Relaxed structures from a DFT study of an adlayer of dmap on Al-terminated Ni2Al3(10-11)

They can include metastable forms and reference structures, such as a clean host or a free molecule. Learned potentials proposed many of the starting structures, and made any amorphous part.

A slab (Al96C25H60N5Ni48O5), relaxed in rev-vdW-DF2 with the first 80 atoms held:
239
Lattice="14.4624 0 0 -5.5086 13.3723 0 0 0 30" pbc="T T F"
Al 3.022 0.398 6
Al 11.372 2.069 6
Al 5.26 3.741 6
Al -0.852 5.412 6
Al 7.498 7.084 6
Al 1.386 8.755 6
Al 9.737 10.427 6
Al 3.625 12.099 6
Al 5.679 1.039 6.107
Al 8.526 1.554 6.054
Al -0.432 2.711 6.107
Al 2.414 3.226 6.054
Al 7.918 4.382 6.107
Al 10.764 4.897 6.054
Al 1.806 6.054 6.107
Al 4.652 6.569 6.054
Al 10.156 7.725 6.107
Al -1.46 8.24 6.054
Al 4.044 9.397 6.107
Al 6.891 9.912 6.054
Al -2.068 11.068 6.107
Al 0.779 11.583 6.054
Al 6.283 12.74 6.107
Al -5.333 13.255 6.054
Ni 1.365 1.507 7.418
Ni 9.716 3.178 7.418
Ni 3.604 4.85 7.418
Ni -2.508 6.521 7.418
Ni 5.842 8.193 7.418
Ni -0.27 9.864 7.418
Ni 8.081 11.536 7.418
Ni 1.969 13.207 7.418
Ni 10.133 0.478 7.528
Ni 4.022 2.149 7.528
Ni 12.372 3.821 7.528
Ni 6.26 5.492 7.528
Ni 0.148 7.164 7.528
Ni 8.498 8.835 7.528
Ni 2.386 10.507 7.528
Ni -3.725 12.178 7.528
Al 5.819 0.945 8.839
Al -0.292 2.617 8.839
Al 8.058 4.288 8.839
Al 1.946 5.96 8.839
Al 10.296 7.631 8.839
Al 4.184 9.303 8.839
Al -1.928 10.974 8.839
Al 6.423 12.646 8.839
Al 2.973 0.43 8.892
Al 8.477 1.587 8.946
Al 11.324 2.102 8.892
Al 2.365 3.258 8.946
Al 5.212 3.773 8.892
Al 10.716 4.929 8.946
Al -0.9 5.445 8.892
Al 4.604 6.601 8.946
Al 7.45 7.116 8.892
Al -1.508 8.273 8.946
Al 1.338 8.788 8.892
Al 6.843 9.944 8.946
Al 9.689 10.459 8.892
Al 0.73 11.616 8.946
Al 3.577 12.131 8.892
Al -5.381 13.287 8.946
Ni 10.275 0.383 10.257
Ni 4.163 2.054 10.257
Ni 12.514 3.726 10.257
Ni 6.402 5.397 10.257
Ni 0.29 7.069 10.257
Ni 8.64 8.74 10.257
Ni 2.529 10.412 10.257
Ni -3.583 12.083 10.257
Ni 12.932 1.025 10.366
Ni 6.82 2.696 10.366
Ni 0.708 4.368 10.366
Ni 9.058 6.04 10.366
Ni 2.946 7.711 10.366
Ni -3.166 9.383 10.366
Ni 5.185 11.054 10.366
Ni -0.927 12.726 10.366
Al 6.977 9.896 11.62
Al 2.927 0.464 11.745
Al 5.818 0.965 11.686
Al 8.628 1.488 11.696
Al 11.27 2.137 11.713
Al 2.476 3.152 11.72
Al 5.141 3.792 11.749
Al 8.003 4.316 11.731
Al 10.839 4.821 11.701
Al -0.966 5.477 11.744
Al 1.913 5.951 11.721
Al 4.735 6.502 11.671
Al 10.275 7.65 11.689
Al -1.379 8.17 11.685
Al 4.174 9.333 11.7
Al 9.645 10.488 11.746
Al -1.938 10.986 11.707
Al 0.858 11.516 11.652
Al 3.51 12.154 11.727
Al -5.237 13.21 11.714
Al -0.343 2.647 11.795
Al 7.406 7.169 11.758
Al 1.281 8.809 11.772
Al 6.377 12.702 11.78
Ni 9.177 5.944 13.116
Ni 3.065 7.626 13.106
Ni -0.73 12.636 13.135
Ni 7.013 2.603 13.197
Ni 9.599 3.194 13.2
Ni -2.978 9.271 13.167
Ni 5.405 10.956 13.23
Ni 13.119 0.903 13.291
Ni 1.285 1.561 13.326
Ni 0.866 4.239 13.306
Ni -2.685 6.585 13.298
Ni 5.755 8.258 13.25
Ni -0.351 9.891 13.345
Ni 8.032 11.622 13.285
Ni 1.887 13.323 13.287
Ni 3.481 4.892 13.353
Al 11.303 2.014 14.331
Al 7.277 9.667 14.315
Al 3.729 12.272 14.342
Al 3.031 0.384 14.394
Al 5.536 1.174 14.395
Al 5.38 3.881 14.388
Al -0.988 5.36 14.382
Al 9.98 7.825 14.392
Al 3.987 9.487 14.428
Al 9.819 10.482 14.399
Al -2.108 11.162 14.42
Al 1.062 11.458 14.417
Al 1.698 6.144 14.474
Al 4.742 6.526 14.475
Al 7.405 6.965 14.491
Al 1.461 8.821 14.496
Al 8.038 4.39 14.6
Al 10.807 4.731 14.628
Al -1.32 8.089 14.589
Al -0.434 2.687 14.694
Al 2.63 3.064 14.686
Al 6.362 12.687 14.704
Al -5.155 13.147 14.686
Al 8.58 1.522 14.784
O 1.511 7.462 15.879
O 9.366 4.68 15.958
O -5.254 13.221 16.43
O 8.213 1.832 16.519
O -0.221 2.609 16.459
H 6.221 0.131 16.748
H 1.578 4.981 16.73
N 2.568 3.181 16.922
N -1.304 8.327 16.869
H -3.183 9.279 16.861
H -1.787 10.395 16.887
H 5.424 10.539 16.925
H 7.86 10.889 16.862
H 4.343 11.948 16.879
N 6.415 12.415 16.927
H 4.682 3.157 17.003
H 3.949 4.785 16.964
H 0.39 9.554 16.993
H 10.781 0.797 17.134
H -1.303 6.223 17.125
H 11.569 6.989 17.061
H 12.551 1.053 17.2
H 3.315 1.238 17.201
H 1.528 1.353 17.196
H -0.571 4.507 17.156
N 7.604 6.705 17.319
C 1.1 7.541 17.25
C -2.179 9.442 17.278
C 5.274 11.557 17.313
H 8.617 0.005 17.377
C 0.032 3.596 17.397
C 3.847 3.772 17.373
C 1.499 4.104 17.393
C 9.234 4.757 17.379
H 6.505 4.902 17.388
H 9.666 6.867 17.441
C -1.873 7.101 17.448
H 6.521 8.504 17.35
C 0.037 8.61 17.442
H 8.298 8.687 17.355
C 11.73 0.392 17.511
C 2.453 1.836 17.531
H 5.543 6.392 17.456
H 0.686 6.564 17.548
H -4.266 10.944 17.534
C 7.624 11.755 17.505
C 8.046 0.932 17.591
H 1.407 11.297 17.604
C 8.859 12.636 17.63
C 6.57 0.542 17.733
H 10.747 3.263 17.677
H 8.426 4.062 17.661
H 11.369 4.919 17.775
C 6.474 5.919 17.803
C 8.886 6.181 17.811
C 7.461 8.093 17.752
H 2.754 8.82 17.831
H 5.988 1.461 17.924
C 10.518 4.275 18.038
H 3.091 7.077 17.951
H -1.087 12.346 17.973
C 2.322 7.846 18.114
C -4.464 11.79 18.207
H -3.548 12.394 18.273
H 14.147 0.069 18.367
H 1.756 4.443 18.417
H -2.233 9.504 18.383
H 5.183 11.525 18.416
H 3.876 3.809 18.48
H -0.091 8.781 18.531
H 7.361 11.378 18.514
H 11.69 0.327 18.616
H 2.479 1.923 18.635
H -1.894 7.159 18.555
C 1.524 11.719 18.632
H 12.983 2.879 18.769
C -0.411 3.134 18.79
H 2.599 11.869 18.805
N 0.79 12.963 18.807
C 8.547 1.522 18.908
H 9.609 1.787 18.851
H 6.459 5.864 18.915
H 8.903 6.224 18.926
H 7.445 8.179 18.862
C -0.639 12.725 18.921
H 0.149 2.243 19.112
H 10.421 4.249 19.135
H 4.359 0.292 19.181
H 7.973 2.432 19.151
H 2.063 7.863 19.185
H 9.752 11.405 19.21
H 1.165 10.976 19.36
H -0.261 3.93 19.538
H 8.398 0.808 19.731
H -0.837 11.992 19.718

A slab (Al96C25H60N5Ni48O5), relaxed in rev-vdW-DF2 with the first 80 atoms held:
239
Lattice="14.4624 0 0 -5.5086 13.3723 0 0 0 30" pbc="T T F"
Al 3.022 0.398 6
Al 11.372 2.069 6
Al 5.26 3.741 6
Al -0.852 5.412 6
Al 7.498 7.084 6
Al 1.386 8.755 6
Al 9.737 10.427 6
Al 3.625 12.099 6
Al 5.679 1.039 6.107
Al 8.526 1.554 6.054
Al -0.432 2.711 6.107
Al 2.414 3.226 6.054
Al 7.918 4.382 6.107
Al 10.764 4.897 6.054
Al 1.806 6.054 6.107
Al 4.652 6.569 6.054
Al 10.156 7.725 6.107
Al -1.46 8.24 6.054
Al 4.044 9.397 6.107
Al 6.891 9.912 6.054
Al -2.068 11.068 6.107
Al 0.779 11.583 6.054
Al 6.283 12.74 6.107
Al -5.333 13.255 6.054
Ni 1.365 1.507 7.418
Ni 9.716 3.178 7.418
Ni 3.604 4.85 7.418
Ni -2.508 6.521 7.418
Ni 5.842 8.193 7.418
Ni -0.27 9.864 7.418
Ni 8.081 11.536 7.418
Ni 1.969 13.207 7.418
Ni 10.133 0.478 7.528
Ni 4.022 2.149 7.528
Ni 12.372 3.821 7.528
Ni 6.26 5.492 7.528
Ni 0.148 7.164 7.528
Ni 8.498 8.835 7.528
Ni 2.386 10.507 7.528
Ni -3.725 12.178 7.528
Al 5.819 0.945 8.839
Al -0.292 2.617 8.839
Al 8.058 4.288 8.839
Al 1.946 5.96 8.839
Al 10.296 7.631 8.839
Al 4.184 9.303 8.839
Al -1.928 10.974 8.839
Al 6.423 12.646 8.839
Al 2.973 0.43 8.892
Al 8.477 1.587 8.946
Al 11.324 2.102 8.892
Al 2.365 3.258 8.946
Al 5.212 3.773 8.892
Al 10.716 4.929 8.946
Al -0.9 5.445 8.892
Al 4.604 6.601 8.946
Al 7.45 7.116 8.892
Al -1.508 8.273 8.946
Al 1.338 8.788 8.892
Al 6.843 9.944 8.946
Al 9.689 10.459 8.892
Al 0.73 11.616 8.946
Al 3.577 12.131 8.892
Al -5.381 13.287 8.946
Ni 10.275 0.383 10.257
Ni 4.163 2.054 10.257
Ni 12.514 3.726 10.257
Ni 6.402 5.397 10.257
Ni 0.29 7.069 10.257
Ni 8.64 8.74 10.257
Ni 2.529 10.412 10.257
Ni -3.583 12.083 10.257
Ni 12.932 1.025 10.366
Ni 6.82 2.696 10.366
Ni 0.708 4.368 10.366
Ni 9.058 6.04 10.366
Ni 2.946 7.711 10.366
Ni -3.166 9.383 10.366
Ni 5.185 11.054 10.366
Ni -0.927 12.726 10.366
Al 8.589 1.518 11.649
Al 2.493 3.213 11.593
Al 4.712 6.507 11.631
Al 0.846 11.527 11.634
Al 2.924 0.497 11.7
Al 5.8 0.952 11.699
Al 8.035 4.298 11.702
Al 10.864 4.827 11.721
Al -0.968 5.49 11.712
Al 7.386 7.145 11.75
Al 10.29 7.645 11.7
Al -1.373 8.174 11.702
Al 1.291 8.836 11.723
Al 6.971 9.858 11.715
Al 9.61 10.492 11.701
Al 6.41 12.661 11.718
Al -5.252 13.186 11.707
Al 11.256 2.109 11.753
Al -0.347 2.663 11.767
Al 5.207 3.779 11.829
Al 1.881 6.012 11.804
Al 4.135 9.328 11.763
Al -1.99 11.01 11.761
Al 3.532 12.177 11.751
Ni 1.244 1.506 13.224
Ni 0.927 4.233 13.248
Ni 3.571 4.87 13.228
Ni 9.215 5.941 13.157
Ni -2.963 9.289 13.221
Ni 5.332 10.944 13.233
Ni -0.741 12.546 13.214
Ni 13.133 0.955 13.261
Ni 6.97 2.576 13.271
Ni 9.626 3.298 13.279
Ni -2.639 6.577 13.33
Ni 3.143 7.57 13.282
Ni 5.76 8.318 13.306
Ni -0.378 9.858 13.265
Ni 7.964 11.629 13.317
Ni 1.866 13.28 13.266
Al 2.787 2.889 14.226
Al 2.901 0.194 14.304
Al -0.856 5.391 14.319
Al 4.987 6.381 14.339
Al 1.267 8.516 14.334
Al 9.796 10.55 14.297
Al 5.469 1.09 14.381
Al 8.88 1.382 14.38
Al 11.493 2.306 14.385
Al 7.792 4.492 14.419
Al 7.539 7.163 14.411
Al 10.029 7.862 14.397
Al 1.121 11.287 14.357
Al 3.614 12.105 14.418
Al 6.143 12.902 14.422
Al -0.296 2.719 14.677
Al 5.234 3.754 14.706
Al 1.974 5.883 14.735
Al -1.366 8.082 14.692
Al 3.978 9.421 14.655
Al 7.061 9.861 14.677
Al -1.959 10.999 14.68
Al -5.208 13.156 14.742
Al 10.787 4.906 14.801
O 0.003 2.499 16.419
O 2.54 5.774 16.431
O 6.866 10.106 16.418
O -2.055 11.018 16.447
O 10.301 5.14 16.512
H 2.961 2.89 16.604
H 5.375 7.782 16.792
H 0.169 9.371 16.82
H 8.872 3.009 16.878
N -1.523 8.15 16.907
N 4.113 9.457 16.932
H 12.526 2.221 17.031
N 4.79 3.777 17.04
H -1.452 6.029 16.973
H 0.144 6.841 17.047
H -3.42 9.085 17.011
H 2.022 9.397 16.99
H -4.281 11.244 17.015
H 8.375 11.255 17.037
N -5.147 13.166 16.959
H 5.033 1.676 17.122
H 11.016 7.284 17.053
H 2.801 7.781 17.062
H 5.014 11.376 17.103
H -3.046 13.154 17.128
H 7.243 13.365 17.071
H 1.695 1.416 17.193
H 6.549 2.615 17.235
H 7.815 7.623 17.227
H 3.224 11.353 17.151
H 0.418 11.779 17.249
H 1.383 4.317 17.334
H 6.422 5.074 17.337
H 4.816 5.854 17.33
C 13.565 2.01 17.374
C 3.343 3.604 17.363
C 2.372 4.81 17.444
C -0.901 6.889 17.384
C -2.922 8.189 17.398
C 2.862 8.825 17.401
C 9.284 11.749 17.403
C 1.616 0.373 17.504
C 13.632 0.465 17.545
H 10.624 1.271 17.471
C 5.495 2.582 17.545
H 11.305 3.606 17.481
C 5.248 8.646 17.465
C -0.707 9.267 17.478
C 4.137 10.834 17.477
C 10.452 4.297 17.635
C 6.575 9.393 17.581
C -1.394 10.625 17.607
H 8.98 0.623 17.686
C 5.376 4.974 17.663
C 9.199 3.424 17.858
C 7.677 8.408 17.99
C -0.349 11.663 18.035
H 8.634 8.938 18.098
C 9.834 1.111 18.218
H 8.388 4.08 18.22
H -0.834 12.64 18.18
H 3.263 3.072 18.333
H 6.48 10.131 18.409
H -2.149 10.556 18.423
H -0.803 3.824 18.548
H -0.94 6.852 18.489
H -2.94 8.199 18.504
H 4.971 8.265 18.469
H 2.815 8.858 18.508
H -0.353 8.965 18.484
H 9.309 11.716 18.51
H 13.595 0.214 18.625
H 1.595 0.308 18.609
H 5.436 2.539 18.65
H 4.151 10.804 18.584
C -0.699 2.739 18.703
N 9.454 2.366 18.838
H 5.34 4.907 18.768
C 2.376 5.49 18.82
C 10.703 5.111 18.903
H 11.675 5.619 18.88
H 1.555 6.221 18.869
H 10.21 0.407 18.98
H 9.914 5.875 19.01
H 3.313 6.027 19.02
H 7.436 7.926 18.952
H 0.15 11.379 18.976
H 0.306 2.542 19.113
H 7.5 1.685 19.422
H 13.011 2.424 19.443
H 2.219 4.752 19.622
C 8.415 2.171 19.831
H 10.682 4.447 19.78
H 8.127 3.136 20.273
H 8.795 1.525 20.639

A slab (Al96C40H96N8Ni48O8), relaxed in rev-vdW-DF2 with the first 80 atoms held:
296
Lattice="14.4624 0 0 -5.5086 13.3723 0 0 0 30" pbc="T T F"
Al 3.022 0.398 6
Al 11.372 2.069 6
Al 5.26 3.741 6
Al -0.852 5.412 6
Al 7.498 7.084 6
Al 1.386 8.755 6
Al 9.737 10.427 6
Al 3.625 12.099 6
Al 5.679 1.039 6.107
Al 8.526 1.554 6.054
Al -0.432 2.711 6.107
Al 2.414 3.226 6.054
Al 7.918 4.382 6.107
Al 10.764 4.897 6.054
Al 1.806 6.054 6.107
Al 4.652 6.569 6.054
Al 10.156 7.725 6.107
Al -1.46 8.24 6.054
Al 4.044 9.397 6.107
Al 6.891 9.912 6.054
Al -2.068 11.068 6.107
Al 0.779 11.583 6.054
Al 6.283 12.74 6.107
Al -5.333 13.255 6.054
Ni 1.365 1.507 7.418
Ni 9.716 3.178 7.418
Ni 3.604 4.85 7.418
Ni -2.508 6.521 7.418
Ni 5.842 8.193 7.418
Ni -0.27 9.864 7.418
Ni 8.081 11.536 7.418
Ni 1.969 13.207 7.418
Ni 10.133 0.478 7.528
Ni 4.022 2.149 7.528
Ni 12.372 3.821 7.528
Ni 6.26 5.492 7.528
Ni 0.148 7.164 7.528
Ni 8.498 8.835 7.528
Ni 2.386 10.507 7.528
Ni -3.725 12.178 7.528
Al 5.819 0.945 8.839
Al -0.292 2.617 8.839
Al 8.058 4.288 8.839
Al 1.946 5.96 8.839
Al 10.296 7.631 8.839
Al 4.184 9.303 8.839
Al -1.928 10.974 8.839
Al 6.423 12.646 8.839
Al 2.973 0.43 8.892
Al 8.477 1.587 8.946
Al 11.324 2.102 8.892
Al 2.365 3.258 8.946
Al 5.212 3.773 8.892
Al 10.716 4.929 8.946
Al -0.9 5.445 8.892
Al 4.604 6.601 8.946
Al 7.45 7.116 8.892
Al -1.508 8.273 8.946
Al 1.338 8.788 8.892
Al 6.843 9.944 8.946
Al 9.689 10.459 8.892
Al 0.73 11.616 8.946
Al 3.577 12.131 8.892
Al -5.381 13.287 8.946
Ni 10.275 0.383 10.257
Ni 4.163 2.054 10.257
Ni 12.514 3.726 10.257
Ni 6.402 5.397 10.257
Ni 0.29 7.069 10.257
Ni 8.64 8.74 10.257
Ni 2.529 10.412 10.257
Ni -3.583 12.083 10.257
Ni 12.932 1.025 10.366
Ni 6.82 2.696 10.366
Ni 0.708 4.368 10.366
Ni 9.058 6.04 10.366
Ni 2.946 7.711 10.366
Ni -3.166 9.383 10.366
Ni 5.185 11.054 10.366
Ni -0.927 12.726 10.366
Al 8.617 1.528 11.635
Al 10.815 4.854 11.631
Al 4.718 6.526 11.649
Al -1.402 8.214 11.627
Al -5.273 13.213 11.635
Al 2.893 0.476 11.692
Al -0.337 2.655 11.749
Al 2.492 3.179 11.696
Al 5.152 3.822 11.708
Al -0.963 5.486 11.726
Al 7.383 7.146 11.712
Al 1.256 8.829 11.696
Al 6.961 9.843 11.691
Al 9.612 10.52 11.672
Al 0.872 11.527 11.684
Al 3.536 12.18 11.714
Al 6.359 12.654 11.748
Al 5.761 0.999 11.757
Al 11.299 2.145 11.783
Al 7.988 4.334 11.818
Al 1.888 5.986 11.762
Al 10.199 7.696 11.802
Al 4.113 9.354 11.797
Al -2.004 11.012 11.765
Ni -0.781 12.623 13.144
Ni 1.889 13.248 13.146
Ni 13.081 0.889 13.16
Ni 3.507 4.883 13.248
Ni -2.595 6.632 13.187
Ni 3.114 7.59 13.211
Ni 7.973 11.585 13.212
Ni 1.287 1.611 13.298
Ni 7.057 2.536 13.27
Ni 9.652 3.213 13.266
Ni 0.891 4.25 13.286
Ni 9.258 5.903 13.301
Ni 5.783 8.249 13.253
Ni -2.947 9.254 13.267
Ni -0.356 10.009 13.268
Ni 5.378 10.874 13.303
Al 3.098 0.49 14.293
Al 5.27 3.647 14.323
Al 11.087 4.724 14.328
Al 7.542 7.091 14.328
Al -1.046 8.04 14.337
Al 1.498 9 14.296
Al 9.722 10.372 14.264
Al 3.494 11.852 14.329
Al 8.904 1.225 14.361
Al -0.861 5.42 14.373
Al 4.963 6.338 14.396
Al -5.016 13.04 14.357
Al 11.419 2.023 14.533
Al -0.475 2.669 14.546
Al 5.756 0.958 14.642
Al 1.809 6.108 14.619
Al 7.15 9.794 14.638
Al 6.269 12.7 14.612
Al 2.621 3.142 14.657
Al 10.256 7.691 14.748
Al -2.091 11.105 14.674
Al 0.86 11.66 14.671
Al 8.004 4.241 14.787
Al 4.159 9.17 14.762
O 12.765 2.311 15.945
O 0.654 13.053 16.02
O 2.143 5.923 16.34
O 4.232 8.536 16.435
O -1.935 11.267 16.445
O 6.458 12.842 16.364
O 7.913 3.775 16.506
O 10.389 7.894 16.507
H -1.794 8.299 16.699
H 5.187 10.416 16.743
N 2.682 3.159 16.826
H 0.625 3.587 16.798
H 11.087 5.317 16.811
H -0.369 9.368 16.788
H 1.785 9.562 16.796
N 7.235 10.027 16.768
H 3.482 1.196 16.911
H 1.7 1.282 16.918
H 10.468 3.361 16.941
H 6.946 6.177 16.882
H 8.122 8.124 16.86
H 9.332 10.092 16.897
H 8.528 11.704 16.864
H 4.786 3.157 17.004
H 4.028 4.781 17.005
H 6.316 8.153 16.991
H -0.435 5.764 17.063
H 1.793 7.809 17.102
C 8.47 10.679 17.245
H 10.658 1.651 17.331
C 2.616 1.759 17.29
C 12.515 2.716 17.322
C 7.253 8.639 17.281
C -1.297 9.084 17.296
H -3.261 9.918 17.278
H 3.961 12.482 17.261
C 3.93 3.749 17.361
H 12.875 3.755 17.441
C 1.503 3.851 17.411
C -2.237 10.291 17.437
C 6.041 10.674 17.374
C 0.408 12.995 17.445
C 1.628 5.363 17.508
C 2.085 8.78 17.508
H 0.45 10.869 17.452
C 6.087 12.171 17.532
C 11.025 2.656 17.572
H -2.202 6.367 17.625
H -0.686 13.034 17.593
H 6.178 1.74 17.666
C 7.998 4.49 17.729
C 11.242 5.97 17.686
C 10.258 7.119 17.684
C 3.586 8.818 17.667
H 7.661 0.809 17.843
H 9.003 4.931 17.825
C 6.952 5.586 17.806
H 9.231 6.723 17.754
H 2.024 11.624 17.838
H -3.857 12.533 17.753
H 13.032 0.741 17.943
H 5.952 5.143 17.917
C 0.262 5.911 17.903
H -0.083 1.862 17.964
H 3.861 9.836 17.997
C 0.935 11.691 17.981
C 6.592 0.815 18.114
H 0.307 6.981 18.122
C 4.711 12.586 18.063
C 13.317 1.758 18.234
H 2.337 5.587 18.333
H -1.026 8.625 18.259
H 8.492 10.68 18.349
H 6.838 12.407 18.315
H 10.21 0.25 18.412
H 2.618 1.743 18.392
H 1.34 3.457 18.431
H 4.856 7.208 18.352
H 7.329 8.657 18.383
H 5.882 10.226 18.372
H 3.915 3.727 18.468
H 1.567 8.966 18.462
H 10.788 2.884 18.62
H 11.145 5.362 18.597
H 7.141 6.237 18.669
H -0.141 5.397 18.787
C 4.074 7.855 18.773
C -3.95 12.541 18.849
H 8.472 2.692 18.864
H 6.771 3.171 18.885
C 7.793 3.564 18.931
H 9.874 8.89 18.911
C -2.213 10.874 18.873
H -1.513 11.73 18.912
H 4.416 11.946 18.911
C 10.474 7.966 18.951
H -2.939 8.285 18.985
H 3.236 7.188 19.092
H 0.713 11.572 19.051
H -4.993 12.761 19.127
H -3.319 13.363 19.253
N -3.532 11.259 19.387
H 4.484 1.495 19.518
N 6.483 0.889 19.561
H -1.816 10.111 19.561
N 13.202 1.887 19.686
H 8.474 0.361 19.922
H -0.132 3.645 19.869
N 4.627 8.537 19.948
H 12.144 0.103 20.005
H 12.569 3.932 20.001
H 3.206 10.105 19.964
C 5.159 0.88 20.132
H 10.049 4.373 20.148
H 8.131 7.639 20.135
H 11.129 1.557 20.24
C -1.075 3.213 20.235
N 7.953 4.273 20.209
N 10.177 7.193 20.167
H -0.803 13.241 20.227
C 7.482 0.239 20.377
C 12.154 1.143 20.359
H 5.952 6.955 20.365
H 1.806 12.523 20.545
H -2.282 6.69 20.55
C 3.618 9.335 20.632
H 5.904 4.217 20.674
C 9.246 4.045 20.822
C 8.972 7.635 20.841
C -3.558 11.299 20.839
C 5.19 7.562 20.872
H 2.768 8.711 21
H 5.188 1.317 21.146
H 9.411 2.973 21.085
C 11.303 7.096 21.077
C 6.876 4.028 21.153
H -4.577 11.542 21.182
H -1.004 3.145 21.332
H 4.413 6.867 21.274
H 9.064 8.659 21.273
H -3.28 10.318 21.251
H -2.867 12.064 21.265
H 7.505 0.717 21.373
H 12.371 1.127 21.439
H -2.867 8.074 21.528
H 4.071 9.841 21.498
H 6.866 2.988 21.552
H 9.333 4.636 21.747
H 8.716 6.939 21.655
H 5.659 8.077 21.723
H 11.058 6.411 21.904
H 6.973 4.716 22.009
